DFT results

Ruddlesden-Popper phase Sr4Ti3O10, (001) film at +1% biaxial strain, space group Cmce, the ideal Ruddlesden-Popper cell's axes a ≤ b, single domain at 0 K and fixed strain / LDA (remark: the same calculation in r2SCAN+rVV10 missed its lab check; functionals disagree on whether it's polar; one mode may be slightly unstable) / cross-plane relative permittivity ε_r from the D–E chord between ±1 MV/cm: 32.6 / induced OOP polarization at a bias field of 1 MV/cm: 2.80 μC cm⁻² / ESD (1 MV/cm, field normal to film): 1.40 J/cm³
Ruddlesden-Popper phase Ba3Zr2O7, (001) film at 0% biaxial strain, space group Cmcm, the ideal Ruddlesden-Popper cell's axes a ≤ b, single domain at 0 K and fixed strain / LDA (remark: not checked against measurements; functionals give different space groups) / cross-plane relative permittivity ε_r from the D–E chord between ±1 MV/cm: 24.3 / induced OOP polarization at a bias field of 1 MV/cm: 2.06 μC cm⁻² / ESD (1 MV/cm, field normal to film): 1.03 J/cm³
perovskite (BaTiO3)_8 cell with La occupying 2 of the Ba positions and 1 more left vacant, T = 0 K, single domain, strain fixed at the zero-stress geometry, most favorable configuration found, SG Cm, pseudocubic a ≤ b ≤ c / r2SCAN+rVV10 with PBEsol's Born charges and ε∞ (remark: this method missed its lab check; functionals disagree on how polar it is; seems to include a switch that may be irreversible; the cell is polar, so this may be a frozen ferroelectric's response) / effective dielectric constant along the a axis over a ±1 MV/cm field range: 257 / polarization change ΔP along a under 1 MV/cm applied in the dielectrically stiffer sense: 9.70 μC cm⁻² / energy storage density (ESD) at 1 MV/cm in the stiffer of the ±a directions: 4.16 J/cm³ / electric-field-induced polarisation at 1 MV/cm along the softer of the ±a directions: 35.64 μC cm⁻² / dielectric energy density under 1 MV/cm applied in the more polarizable sense along a: 4.72 J/cm³
rutile TiO2 with 1 La for Ti and 1 Sb for Ti in 8 formula units, lowest arrangement found, stress-free, space group C2, the ideal rutile cell's axes a ≤ b, single domain at 0 K and fixed strain / LDA (remark: the same calculation in r2SCAN+rVV10 missed its lab check; the rutile cell is partly reconstructed; functionals give different forms of the rutile cell; the cell is polar, so this may be a frozen ferroelectric's response; undoped rutile TiO2 comes out much too soft) / effective dielectric constant along the c axis over a ±1 MV/cm field range: 70.6 / induced polarization along c at 1 MV/cm: 6.16 μC cm⁻² / stored energy density at 1 MV/cm along the c axis: 3.05 J/cm³